First-principles data

formula	case	method	result
substitutional Zn at the Mo site 0.6 Å below the Si-terminated Mo3Si(110) surface	-	rev-vdW-DF2	z(Zn) − z(top atoms of clean surface) -0.41 Å; off-site relaxation distance of zinc 0.25 Å; shortest Zn–Si distance 2.59 Å; shortest Zn–Mo distance 2.74 Å; AIM atomic charge q_Zn 0.23 e; maximum displacement of the host atoms 0.05 Å
substitutional Zn at a site 2.3 Å below the Pd(111) surface	-	rev-vdW-DF2	z(Zn) − z(top atoms of clean surface) -2.22 Å; off-site relaxation distance of zinc 0.04 Å; shortest Zn–Pd distance 2.70 Å; AIM atomic charge q_Zn 0.57 e; maximum displacement of the host atoms 0.04 Å
Si-terminated NiSi2(111) slab with Zn substituted at one Si site 4.6 Å below the surface	-	rev-vdW-DF2	z(Zn) − z(top atoms of clean surface) -4.60 Å; off-site relaxation distance of zinc 0.01 Å; shortest Zn–Ni distance 2.44 Å; shortest Zn–Si distance 2.67 Å; AIM atomic charge q_Zn 0.31 e; maximum displacement of the host atoms 0.09 Å
substitutional Zn at a top-layer Si site of the Si-terminated IrSi(011) surface	axes b < a < c	rev-vdW-DF2	z(Zn) − z(top atoms of clean surface) 0.24 Å; off-site relaxation distance of zinc 0.27 Å; shortest Zn–Ir distance 2.55 Å; shortest Zn–Si distance 2.65 Å; AIM atomic charge q_Zn 0.40 e; maximum displacement of the host atoms 0.22 Å